DFT results

With PBEsol, harmonic, we obtain for α-molybdenum digermanide (element: Ge) a single-axis r.m.s. vibration amplitude of germanium at 298 K calculated with the PBEsol functional of 0.063 Å.
Calculations on cubic V<sub>3</sub>Re<sub>4</sub>Si (space group Im-3m, cubic) with r²SCAN yield a ρ<sub>calc</sub> of 14.16 g/cm3, an energy relative to the most stable decomposition products of 34 meV per atom, an energy of cohesion of 6.49 eV per atom and a total DOS at the Fermi energy of 0.50 per eV per atom.
Calculations on tetragonal ReAlGe (space group I4mm, tetragonal) with r²SCAN yield an energy relative to the most stable decomposition products of -21 meV per atom.
Calculations on tetragonal LiCd<sub>2</sub>SbTe (space group P-4m2, tetragonal) with r²SCAN yield a V/N of 28.9 Å³/atom.
Calculations on tetragonal Li<sub>2</sub>TlYO<sub>4</sub> (space group I-4m2, tetragonal) with HSE yield a computed smallest direct band-gap energy E<sub>g</sub>,dir of 2.87 eV.
With r²SCAN+rVV10, we obtain for orthorhombic CsYBeSe<sub>3</sub> (space group Cmcm, orthorhombic) a net magnetization of 0.00 μB per atom.
With r²SCAN, we obtain for monoclinic HgHfCl<sub>4</sub> (space group C2/c, monoclinic) a conduction-band effective mass of 4.11 m0.
With r²SCAN, we obtain for trigonal RaZn<sub>2</sub>P<sub>2</sub> (space group P-3m1, trigonal) an ε<sub>elec</sub> from r2SCAN of 10.67.
Calculations on Sr2PH (space group R-3m) with r²SCAN yield an ε<sub>elec</sub> from r2SCAN of 5.74.
Calculations on orthorhombic Ba<sub>2</sub>ZnSe<sub>3</sub> (space group Pnma, orthorhombic) with r²SCAN+rVV10 yield an E<sub>b</sub> (lowest exciton, electronic + ionic screening) of 0.0515 eV, a radius of the lowest-energy exciton including ionic screening of 13.1 Å, a 90th-percentile phonon energy weighted by contribution to ionic screening of 27 meV, a relative reduction in the lowest exciton's binding energy due to phonon screening of 53 % and an E<sub>b</sub>(direct exciton)/ħω(highest polar phonons) of 1.87.
Calculations on Sc2TcIn (space group Fm-3m) with r²SCAN yield a computed energy band gap of 0.00 eV.
With a calculation of effective masses (r²SCAN on HSE06's structure, without spin-orbit coupling), we obtain for inverse spinel magnesium indium sulfide (space group Imma, orthorhombic) a lowest hole effective mass in any crystal direction of 1.19 m0, a m<sub>h</sub>* along the heaviest direction of 1.78 m0, a vertical energy spacing from the valence band edge to the next band below of 0.34 eV, a minimum energy separation to the next conduction band for states near the CBM of 0.43 eV, a minimum energy spacing between the highest and second-highest valence bands near the band edge of 0.00 eV and an average effective mass of the heavier carrier (r2SCAN) of 1.38 m0.
Calculations on cubic NaCuH<sub>3</sub> (space group Pm-3m, cubic) with GGA-PBE yield a V/N of 8.6 Å³/atom.
With r²SCAN, we obtain for orthorhombic LuInGaAl (space group Pmmm, orthorhombic) a net magnetization of 0.00 μB per atom.
Calculations on hexagonal Li<sub>2</sub>MoAgB<sub>4</sub> (space group P-6m2, hexagonal) with PBEsol with the coupling to phonons yield a Sommerfeld coefficient of 6.67 mJ/(mol K²).
Calculations on Th4Si3As (space group Pm-3m) with r²SCAN yield an E<sub>f</sub> of -0.96 eV per atom.
Calculations on rhombohedral Li<sub>6</sub>TlTe (space group R-3m, rhombohedral) with r²SCAN yield a ρ<sub>calc</sub> of 3.99 g/cm3, an energy relative to the most stable decomposition products of 46 meV per atom, an energy of cohesion of 2.27 eV per atom and a total DOS at the Fermi energy of 0.16 per eV per atom.
Calculations on hexagonal NaNbO<sub>2</sub> (space group P6<sub>3</sub>/mmc, hexagonal) with r²SCAN+rVV10 yield an E<sub>f</sub> of -2.52 eV per atom.
With r²SCAN, we obtain for orthorhombic rubidium zirconate (Rb<sub>2</sub>ZrO<sub>3</sub>) (space group Cmcm, orthorhombic) an ion-clamped dielectric constant of 3.02, a lowest optical phonon frequency ω<sub>opt</sub>(Γ) of -16 cm^-1 and a highest optical phonon frequency for q → 0 including the nonanalytic term of 751 cm^-1.
With r²SCAN+rVV10, we obtain for trigonal Pt<sub>2</sub>AgH (space group P-3m1, trigonal) a V/N of 12.4 Å³/atom.
Calculations on orthorhombic LaIr (space group Pnma, orthorhombic) with r²SCAN yield a net magnetization of 0.00 μB per atom.
Calculations on rhombohedral GeSbTe<sub>3</sub> (space group R-3, rhombohedral) with r²SCAN+D4 yield a V/N of 33.1 Å³/atom.
Calculations on LiGa3 (space group Pm-3m) with r²SCAN yield a computed energy band gap of 0.00 eV.
Calculations on rhombohedral PbAs<sub>2</sub>Te<sub>4</sub> (space group R-3m, rhombohedral) with r²SCAN+rVV10 yield a V/N of 30.1 Å³/atom.
Calculations on tetragonal TiGePo (space group I4/mmm, tetragonal) with r²SCAN+rVV10 yield an E<sub>f</sub> of -0.43 eV per atom.
With r²SCAN, we obtain for orthorhombic RbHClF (space group Ima2, orthorhombic) an ion-clamped dielectric constant of 2.15, a lowest optical phonon frequency ω<sub>opt</sub>(Γ) of 43 cm^-1, a highest optical phonon frequency for q → 0 including the nonanalytic term of 2685 cm^-1 and a mean infrared-active phonon frequency of 69 cm^-1.
Calculations on orthorhombic BaCaPd (space group Pnma, orthorhombic) with r²SCAN yield a V/N of 37.1 Å³/atom.
With G0W0@r²SCAN, we obtain for orthorhombic SrVO<sub>3</sub>F (space group Pnma, orthorhombic) (start: r²SCAN) a G0W0-corrected r2SCAN minimum direct band gap of 5.29 eV and a smallest vertical gap minus band gap by single-shot GW on r2SCAN orbitals of 0.02 eV.
With r²SCAN, we obtain for GaAl (space group I4/mmm) a net magnetization of 0.00 μB per atom.
With r²SCAN, we obtain for tetragonal K<sub>3</sub>TlF<sub>4</sub> (space group I4/mmm, tetragonal) an ε<sub>elec</sub> from r2SCAN of 2.40.
With GGA-PBEsol, we obtain for orthorhombic CsLaZr<sub>2</sub>O<sub>6</sub> (space group Pmc2<sub>1</sub>, orthorhombic) a net magnetization of 0.00 μB per atom.
With r²SCAN, we obtain for orthorhombic Sc<sub>2</sub>Hf<sub>2</sub>O<sub>7</sub> (space group Amm2, orthorhombic) a ρ<sub>calc</sub> of 7.31 g/cm3, an energy relative to the most stable decomposition products of 100 meV per atom and an energy of cohesion of 7.42 eV per atom.